DFT results

Compound	Symmetry	Case	Method	Result	measured
CsLiCl2	P4/nmm	-	r²SCAN	ρ_calc 3.07 g cm⁻³; energy above the lowest-energy combination of other phases 7 meV/atom; cohesive energy per atom 3.38 eV/atom	-
Zn3Tl2Se4	Ibam	-	r²SCAN	magnetic moment 0.00 Bohr magnetons per atom	-
AlIr4TaLi2	P4/mmm	-	GGA-PBE	formation enthalpy -0.62 eV/atom	-
PbCaN2	R-3m	-	HSE	computed smallest valence-to-conduction band separation at the same k-point 1.32 eV	-
GdRbO2	R-3m	-	GGA-PBE	formation enthalpy -2.62 eV/atom	-
BiNi2ScY4F	I4/mcm	-	r²SCAN	ρ_calc 6.18 g cm⁻³; cohesive energy per atom 4.74 eV/atom; total density of states (TDOS) at EF 0.608 per eV per atom	-
HgTl2GeS4	Pmn2_1	-	r²SCAN	magnetic moment 0.00 Bohr magnetons per atom	-
EuMgC2O6	R32	-	r²SCAN	formation enthalpy -2.27 eV/atom	-
As2O3	Cc	spin polarisation off	r²SCAN+rVV10	formation enthalpy -1.29 eV/atom	As2O3 (phase not stated): formation enthalpy -157 kcal/mol (298 K)
BiTeBr	P3m1	-	a fit to the RPA's screening (on r²SCAN's bands)	screening parameter 1.13 Å⁻¹	-
TlSiI3	R3c	-	r²SCAN	computed VBM–CBM gap 1.06 eV	-
Mo3K2As3	P-6m2	-	GGA-PBE	formation enthalpy -0.35 eV/atom	-